Calculated properties

When SrLa2S2F4 in I4/mmm (under biaxial strain of +1% in the (001) plane) is calculated with r2SCAN meta-GGA (remark: without LO-TO splitting), the highest Γ-point phonon frequency is 376 cm⁻¹.